Computed values

At the HSE06 + spin-orbit coupling level, CaMg<sub>2</sub>Sn<sub>2</sub>Sr in P3m1 shows a undoped conductivity over relaxation time (300 K) of 33 ×10¹⁸ per Ω m s, a undoped conductivity over relaxation time (600 K) of 35 ×10¹⁸ per Ω m s and a undoped conductivity over relaxation time (900 K) of 39 ×10¹⁸ per Ω m s.
At the r²SCAN + spin-orbit coupling level, sulvanite-type copper tantalum telluride (remark: The undoped crystal's own electrons and holes change the coefficient by 10 μV/K or more up to 10¹⁸ per cm³ at 900 K, and the second set's often at heavier doping and lower temperature too. Those values hang on the gap, and on giving electrons and holes the same relaxation time. r2SCAN usually makes a gap too narrow. HSE06 gives these bands a gap of 1.58 eV) shows a undoped conductivity over relaxation time (600 K) of 0.00012 ×10¹⁸ per Ω m s and a undoped conductivity over relaxation time (900 K) of 0.0087 ×10¹⁸ per Ω m s.